Simulation summary

formula  symmetry  system  theory  result
Mn2Pt2O7  Fd-3m  -  r2SCAN+U  vib. free energy (50 K) 69 meV atom⁻¹; vib. free energy (100 K) 68 meV atom⁻¹; vib. free energy (200 K) 59 meV atom⁻¹; vib. free energy (298 K) 44 meV atom⁻¹; vib. free energy (600 K) -40 meV atom⁻¹; vib. free energy (1000 K) -206 meV atom⁻¹
NaTb(SO4)2·H2O  P3121  -  r2SCAN  powder SHG coefficient 0.00 pm/V; max. d_SHG (all polarizations parallel) 0.01 pm/V; Miller's delta 0.001 pm/V
GaCrGeO6  P4_2nm  at T = 600 K  r2SCAN+U  lattice contribution to the thermal conductivity along a within one grain of size 100 nm 4.3 W/(m K); intragranular κ_lat along the b axis (grain size 100 nm) 4.3 W/(m K); lattice thermal conductivity along the c axis within a single 100 nm grain 5.0 W/(m K)
Cr4SiSe8  F-43m  -  HSE06  high-frequency dielectric constant 9.32; refractive index n 3.05; birefringence 0.000; below-bandgap Fresnel reflectance 0.256; high-frequency polarizability α∞ 49.5 Å³ per formula unit
Gd3NbO7  P-1  at T = 300 K  r2SCAN  phonon thermal conductivity along the a axis 2.4 W/(m K); κL,b 2.4 W/(m K); lattice thermal conductivity along [001] 2.6 W/(m K)
Ag3Ga2AlSe6  I-4  at T = 300 K  r2SCAN  lattice contribution to the thermal conductivity along a within one grain of size 100 nm 0.62 W/(m K); intragranular κ_lat along the b axis (grain size 100 nm) 0.62 W/(m K); lattice thermal conductivity along the c axis within a single 100 nm grain 0.51 W/(m K)
ZnMnCr4Te8  F-43m  at T = 300 K  r2SCAN+rVV10  frequency at which the normalised accumulated lattice thermal conductivity reaches 50% 37 1/cm; frequency at which the normalised accumulated lattice thermal conductivity reaches 90% 74 1/cm
AgAlO2  P63/mmc  -  r2SCAN  Ag root mean square displacement (1D RMSD) at 298 K 0.076 Å; Al root mean square displacement (1D RMSD) at 298 K 0.061 Å; O root mean square displacement (1D RMSD) at 298 K 0.066 Å
Cs2LiAl3F12  R-3m  at 300 K  r2SCAN  lattice contribution to the thermal conductivity along a within one grain of size 100 nm 2.3 W/(m K); intragranular κ_lat along the b axis (grain size 100 nm) 2.3 W/(m K); lattice thermal conductivity along the c axis within a single 100 nm grain 0.83 W/(m K)
NbO2  P-1  -  r2SCAN  Nb root mean square displacement (1D RMSD) at 0 K 0.033 Å; O root mean square displacement (1D RMSD) at 0 K 0.055 Å
SrMnTeO6  P312  at T = 300 K  r2SCAN+U  lattice contribution to the thermal conductivity along a within one grain of size 100 nm 8.3 W/(m K); intragranular κ_lat along the b axis (grain size 100 nm) 8.3 W/(m K); lattice thermal conductivity along the c axis within a single 100 nm grain 3.7 W/(m K)
ordered Cd0.75Zn0.25S  P-43m  p-type carriers  r2SCAN + SOC  (S²σ/τ)_max at T = 300 K 18 ×10¹⁰ W/(m K² s); (S²σ/τ)_max at T = 600 K 50 ×10¹⁰ W/(m K² s); (S²σ/τ)_max at T = 900 K 84 ×10¹⁰ W/(m K² s)